Computed values

Crystal  Symmetry  System  experimental value  Functional  Remark  Result
tetragonal Th2In  I4/mcm  -  -  SevenNet-l3i5 (machine-learned potential)  -  atomic volume 30.8 A^3/atom
cubic Na2AgInF6  Fm-3m  -  -  PBEsol  -  atomic volume 16.9 A^3/atom
tetragonal KMgSb  P4/nmm  -  -  PET-OMat-S (machine-learned potential)  -  wavenumber of the lowest-lying optical phonon at the Brillouin zone centre (negative if imaginary) 73.49 cm-1
rhombohedral Co4NiSi10  R-3m  (0001) biaxial strain, ε = +3%  -  SevenNet-0 (machine-learned potential)  -  atomic volume 13.3 A^3/atom
CaSnCl4  P4/nmm  at 3 GPa  -  rev-vdW-DF2  -  calculated Eg 2.65 eV
orthorhombic GePb2C2Sn  Imm2  -  -  PBEsol  -  D(E) averaged from about 0.2 eV below to about 0.2 eV above EF 0.115 states/eV per atom
SnSi5  Imm2  at 2 GPa  -  PET-MAD-S 1.6 (machine-learned potential)  -  atomic volume 21.7 A^3/atom
rutile zinc(II) fluoride  P42/mnm  -  band gap = 7.0 eV  optB88-vdW  -  calculated Eg 3.57 eV
cobalt pentlandite (Co9S8)  -  (110) biaxial strain, ε = -0.75%  unstrained Co9S8 (cobalt pentlandite, Fm-3m): density = 5.22 g/cm³ (natural mineral, some Fe and Ni replacing Co)  r²SCAN  -  crystallographic density Dx 5.750 g/cc; average nearest-neighbour interatomic distance 2.119 Å; shortest S nearest-neighbour distance 2.072 Å; largest S–ligand distance in the first coordination shell 2.317 Å; εzz (z normal to the (110) plane) 0.608 %
CaCoCr3O8  R-3m  -  -  PBE+U  -  magnetic moment per atom 0.54 μB per atom
rhombohedral In3GaSbP3  R3m  (0001) biaxial strain, ε = -0.5%  -  LDA  -  unit-cell edge length a 8.258 Å; unit-cell parameter c 10.27 Å; crystallographic density Dx 5.165 g/cc; average nearest-neighbour interatomic distance 2.466 Å; shortest Sb nearest-neighbour distance 2.574 Å; largest Sb–ligand distance in the first coordination shell 2.700 Å
V3Fe3Sn2  P-6m2  -  -  optB88-vdW  -  magnetic moment per atom 0.65 μB per atom
Cu2SeBr2  Pmmm  at 2 GPa  -  rev-vdW-DF2  -  atomic volume 24.0 A^3/atom
orthorhombic K2FeGaF7  Imma  -  -  r²SCAN  -  magnetic moment per atom 0.00 μB per atom
tetragonal HfPbSi2O8  I-4m2  -  -  PBEsol  -  electron effective mass 0.35 m₀
monoclinic Mg2CdCl6  C2/m  -  -  PET-OMAD-S+D3(BJ) (machine-learned potential)  -  ΔEf -1.73 eV atom⁻¹
hexagonal Na6CSe  P-6m2  -  -  PBE  -  D(E) averaged from about 0.2 eV below to about 0.2 eV above EF 0.218 states/eV per atom
ScCuS2  P3m1  -2.4% uniaxial strain along [0001]  -  PBEsol  -  mean strain normal to the load axis 0.681 %
trigonal HfNbCN  P3m1  -  -  PET-OMAD-S (machine-learned potential)  without LO-TO splitting  top zone-centre optical mode 717 cm-1
monoclinic Si4GeC3  Cm  ε_[010] = +1.5%, uniaxial  -  PBE  -  unit-cell edge length a 12.35 Å; b-axis length 3.266 Å; unit-cell parameter c 5.776 Å; crystallographic density Dx 3.548 g/cc; average nearest-neighbour interatomic distance 1.975 Å; shortest Si nearest-neighbour distance 1.905 Å
Ta2MoVC4  R-3m  -  -  r²SCAN  -  D(E) averaged from about 0.2 eV below to about 0.2 eV above EF 0.348 states/eV per atom
In2Ga2P3As  R3m  -3% biaxial strain in the (0001) plane  -  PBEsol  -  unit-cell edge length a 3.911 Å; unit-cell parameter c 40.46 Å; crystallographic density Dx 4.991 g/cc; average nearest-neighbour interatomic distance 2.407 Å; shortest As nearest-neighbour distance 2.428 Å; largest As–ligand distance in the first coordination shell 2.527 Å
rhombohedral Pd3Cu3Sn2  R-3m  -  -  PW91  doubtful: it includes the strain energy of another functional's geometry  ΔEf -0.20 eV atom⁻¹
cryolite-type trisodium yttrium hexafluoride  P21/c  -  -  HSE06  -  calculated Eg 8.92 eV
trigonal Hf3S4Se2  P-3m1  shear strain of +2.25% between the [0001] and [1-100] directions  -  HSEsol  -  calculated minimum vertical band gap 1.678 eV
tetragonal HfZr2GeS8  P-4m2  -  -  MACE-MPA-0 (machine-learned potential)  without LO-TO splitting  top zone-centre optical mode 324 cm-1
SnSiO4  Cmmm  -2% biaxial strain in the (001) plane  -  GW (G₀W₀@PBE)  -  calculated Eg 4.54 eV
rhombohedral Sc4Al3N7  R3m  -  -  MACE-MPA-0 (machine-learned potential)  -  Debye temperature derived from elastic moduli 885.3 K
Mo2SSe3  -  2D sheet, isotropic in-plane strain of +2.25%  -  r²SCAN  -  wavenumber of the lowest-lying optical phonon at the Brillouin zone centre (negative if imaginary) 111.6 cm-1
α-TeVO4  -  ε_[100] = +3%, uniaxial  -  PBE  -  magnetic moment per atom 0.17 μB per atom
cubic perovskite strontium tin oxide  -  -  -  PBE  -  VRH Poisson's ratio 0.244; isotropic aggregate VP 6.537 km/s; isotropic aggregate VS 3.804 km/s; Debye temperature derived from elastic moduli 523.0 K
AuIn  P4/mmm  +2% uniaxial strain along [001]  -  MACE-MPA-0 (machine-learned potential)  -  atomic volume 21.2 A^3/atom